DFT results

PBEsol run on TaW5(100) [C2/m, No. 12], thickness t = 4.8 Å finished: density of states within about 0.2 eV of the Fermi level = 1.577 states/eV per atom
HSE06 run on SrZn3Ga9 [C2/m, No. 12] finished: formation energy = -0.09 eV per atom
AM05 run on Fe5B2(100) [Cmmm, No. 65], thickness t = 7.2 Å (remark: doubtful: it includes the strain energy of another functional's geometry) finished: surface energy = 3.39 J/m²
r2SCAN run on CdGeO3(001) [C2/c, No. 15], thickness t = 7.9 Å finished: mean distance to the nearest neighbour = 1.831 Å, distance between the film's outermost nuclei = 6.813 Å, shortest distance between two atoms = 1.696 Å
r2SCAN50 run on Rb4Ag2As2SeS7 [P1], middle pair (remark: doubtful: it includes the strain energy of another functional's geometry) finished: interaction energy of the pair (negative for attraction) = -0.002 eV
PBEsol run on rhombohedral LaAlO3, erbium at the lanthanum position (ErLa), 1 in every 8 substituted finished: lattice constant a = 5.342 Å, lattice constant c = 13.00 Å, mean distance from the doped site to its 12 nearest neighbours = 2.635 Å, change in volume per atom = -0.807 %
PBEsol run on Cs2ZnSnTe2Se2 [C2, No. 5] finished: bulk modulus = 19 GPa
PBEsol run on Zr2NbBi(110) [P4/mmm, No. 123], thickness t = 15.5 Å finished: surface energy = 1.36 J/m²
GLLB-SC run on Ga4SeSTe4 [Cm, No. 8] finished: hole mass (harmonic mean over directions) = 0.364 m_e
r2SCAN run on Nb2Cr3Si [R-3m, No. 166], neutral antisite chromium on the silicon sublattice (CrSi), 24-atom cell, chemical potentials of the pure elements finished: formation energy = 2.34 eV
DD-r2SCANH run on Ba3NiO4 [R-3c, No. 167], rhodium at the nickel position (RhNi), 1 in every 4 substituted (remark: doubtful: the moment doesn't fit the electron count, so bands are partly filled on this k-mesh) finished: calculated widest gap near the Fermi level = 2.066 eV, calculated gap between filled and empty levels = 0.000 eV, net spin moment of the cell = 6 μB, largest spin moment on one atom = 1.578 μB
HSE06 run on RhAu4(100) [I4/m, No. 87], thickness t = 9.5 Å finished: work function = 5.25 eV